Crystal & Symmetry & Theory & Result \\
\hline
Rh2AuGe4 & R-3m & r²SCAN & PDOS(EF) of rhodium 4d orbitals per eV per atom of Rh 0.46; PDOS(EF) of gold 5d orbitals per eV per atom of Au 0.12; PDOS(EF) of germanium 4s orbitals per eV per atom of Ge 0.090; PDOS(EF) of germanium 4p orbitals per eV per atom of Ge 0.32 \\
GaMg4Sn3 & Pmm2 & r²SCAN & PDOS(EF) of gallium 4s orbitals per eV per atom of Ga 0.096; PDOS(EF) of gallium 4p orbitals per eV per atom of Ga 0.38; PDOS(EF) of tin 5s orbitals per eV per atom of Sn 0.071; PDOS(EF) of tin 5p orbitals per eV per atom of Sn 0.43 \\
Bi3C3Nb2Zr4 & C2/c & r²SCAN & PDOS(EF) of zirconium 4d orbitals per eV per atom of Zr 0.68; PDOS(EF) of niobium 4d orbitals per eV per atom of Nb 0.79; PDOS(EF) of carbon 2p orbitals per eV per atom of C 0.078; PDOS(EF) of bismuth 6s orbitals per eV per atom of Bi 0.017; PDOS(EF) of bismuth 6p orbitals per eV per atom of Bi 0.43 \\
Ca6Mg5Sn & Cmmm & r²SCAN & PDOS(EF) of calcium 3d orbitals per eV per atom of Ca 0.64; PDOS(EF) of tin 5s orbitals per eV per atom of Sn 0.019; PDOS(EF) of tin 5p orbitals per eV per atom of Sn 0.29 \\
CoGeZr & Pnma & r²SCAN & PDOS(EF) of zirconium 4d orbitals per eV per atom of Zr 0.76; PDOS(EF) of cobalt 3d orbitals per eV per atom of Co 0.86; PDOS(EF) of germanium 4s orbitals per eV per atom of Ge 0.012; PDOS(EF) of germanium 4p orbitals per eV per atom of Ge 0.19 \\
CrMnV6 & Amm2 & r²SCAN & PDOS(EF) of vanadium 3d orbitals per eV per atom of V 0.82; PDOS(EF) of chromium 3d orbitals per eV per atom of Cr 0.56; PDOS(EF) of manganese 3d orbitals per eV per atom of Mn 0.45 \\
GeHf3N & Cmcm & r²SCAN & PDOS(EF) of hafnium 5d orbitals per eV per atom of Hf 0.57; PDOS(EF) of germanium 4s orbitals per eV per atom of Ge 0.011; PDOS(EF) of germanium 4p orbitals per eV per atom of Ge 0.14; PDOS(EF) of nitrogen 2p orbitals per eV per atom of N 0.061 \\
GeNb3O6 & P63/mcm & r²SCAN & PDOS(EF) of germanium 4s orbitals per eV per atom of Ge 0.003; PDOS(EF) of germanium 4p orbitals per eV per atom of Ge 0.031; PDOS(EF) of niobium 4d orbitals per eV per atom of Nb 0.67; PDOS(EF) of oxygen 2p orbitals per eV per atom of O 0.075 \\
Sc3Zr2Al3 & Immm & r²SCAN & PDOS(EF) of scandium 3d orbitals per eV per atom of Sc 0.81; PDOS(EF) of zirconium 4d orbitals per eV per atom of Zr 1.04; PDOS(EF) of aluminum 3p orbitals per eV per atom of Al 0.36 \\
LaN3Nb2 & Immm & r²SCAN & PDOS(EF) of lanthanum 5d orbitals per eV per atom of La 0.23; PDOS(EF) of lanthanum 4f orbitals per eV per atom of La 0.12; PDOS(EF) of niobium 4d orbitals per eV per atom of Nb 0.69; PDOS(EF) of nitrogen 2p orbitals per eV per atom of N 0.16 \\
NiPd12Bi3 & P4/mmm & r²SCAN & PDOS(EF) of nickel 3d orbitals per eV per atom of Ni 3.04; PDOS(EF) of palladium 4d orbitals per eV per atom of Pd 0.24; PDOS(EF) of bismuth 6s orbitals per eV per atom of Bi 0.029; PDOS(EF) of bismuth 6p orbitals per eV per atom of Bi 0.22 \\
Ca5Mg6 & C2/m & r²SCAN & PDOS(EF) of calcium 3d orbitals per eV per atom of Ca 0.72 \\
Ag2BaO3 & Pmmn & r²SCAN & PDOS(EF) of silver 4d orbitals per eV per atom of Ag 0.28; PDOS(EF) of barium 5d orbitals per eV per atom of Ba 0.026; PDOS(EF) of oxygen 2p orbitals per eV per atom of O 0.27 \\
Pt2InGe & Pmmn & r²SCAN & PDOS(EF) of platinum 5d orbitals per eV per atom of Pt 0.20; PDOS(EF) of indium 5s orbitals per eV per atom of In 0.079; PDOS(EF) of indium 5p orbitals per eV per atom of In 0.30; PDOS(EF) of germanium 4s orbitals per eV per atom of Ge 0.059; PDOS(EF) of germanium 4p orbitals per eV per atom of Ge 0.40 \\
AuPdScSn & F-43m & r²SCAN & PDOS(EF) of scandium 3d orbitals per eV per atom of Sc 0.66; PDOS(EF) of palladium 4d orbitals per eV per atom of Pd 0.18; PDOS(EF) of gold 5d orbitals per eV per atom of Au 0.088; PDOS(EF) of tin 5s orbitals per eV per atom of Sn 0.036; PDOS(EF) of tin 5p orbitals per eV per atom of Sn 0.30 \\
Au2Ba6Pd & Pnnm & r²SCAN & PDOS(EF) of barium 5d orbitals per eV per atom of Ba 0.61; PDOS(EF) of palladium 4d orbitals per eV per atom of Pd 0.036; PDOS(EF) of gold 5d orbitals per eV per atom of Au 0.014 \\